- amorphous InGaO_x (In/Ga = 1/1), Ga atom (bonded to 4 O; to 5 O without the defect; 3.56 Å from the defect) at interstitial H (charge +1; as a hydroxyl; nearest metals In at 2.7 Å, In at 2.7 Å, In at 2.7 Å, Ga at 3.0 Å and In at 3.3 Å): DFT-r2SCAN (remark: such values missed their lab check; a learned potential made the glass) nuclear quadrupole coupling constant C_Q of ⁷¹Ga 15.2 MHz, quadrupolar asymmetry parameter η_Q 0.74
- underdense amorphous InGaZnO4 of density 5.53 g/cm³, Ga atom (neighbours O at 1.84, 1.87, 1.88 and 1.92 Å; nearest metal Ga at 2.82 Å; 2.29 Å from the defect) at an O vacancy (charge +2; the missing O was bonded to 1 Ga and 3 Zn; nearest metals Ga at 2.3 Å, Zn at 2.6 Å, Zn at 3.1 Å, Zn at 3.5 Å and Ga at 3.6 Å): HSE06 on r²SCAN geometries (remark: such values missed their lab check; a learned potential made the glass) nuclear quadrupole coupling constant C_Q of ⁷¹Ga 35.0 MHz, quadrupolar asymmetry parameter η_Q 0.35
- amorphous In-Ga-Zn oxide (In:Ga:Zn = 1:3:2), Ga atom (bonded to 6 O at 1.99 to 2.20 Å), defect-free, quenched sample 5: LAK on r²SCAN geometries (remark: such values missed their lab check; a learned potential made the glass) nuclear quadrupole coupling constant C_Q of ⁷¹Ga 9.4 MHz
- amorphous Ga2O3, Ga atom (bonded to 4 O at 1.82 to 1.90 Å), defect-free, quenched sample 3: r²SCAN with semicore states (remark: such values missed their lab check; a learned potential made the glass) nuclear quadrupole coupling constant C_Q of ⁷¹Ga -18.0 MHz